HfAgZn₁₄ (Amm2); r2SCAN meta-GGA; reflectance (450 nm) 72 %; reflectance (550 nm) 71 %; reflectance (633 nm) 71 %; reflectance (650 nm) 71 %
Ce₂SiI₂ (P3̄m1); r2SCAN+rVV10; largest spin moment within a sphere 0.98 μB
SrVO₃Cl (Pnma); r2SCAN shifted to the HSE06 gap; refractive index at long wavelengths 2.01; electronic permittivity 4.05; refractive index at 589 nm 2.07; birefringence at long wavelengths 0.123; birefringence at 589 nm 0.149; Abbe number 23
TaRhPd (Cmcm); r2SCAN meta-GGA; absorption of a small sphere in water (400 to 700 nm) 7.8 μm²/μm³; absorption of a small sphere in water (700 to 1350 nm) 3.5 μm²/μm³